Simulation summary

Compound	Case	Functional	Remark	Transition-state energy (relative to the free gas and the empty glass) [eV]
amorphous La2Si2O7	reaction La-O + H2 → La-H + H-O of one molecule with one La-O bond, mean over 3 typical bonds	r2SCAN+rVV10	barely checked against measurements; a learned potential made the glass; probably about 0.2 eV too low, to judge by coupled cluster on molecules; the search is unsure in glasses with a metal; many such bonds gave no path; at some sites the attacked bond doesn't fully break	1.95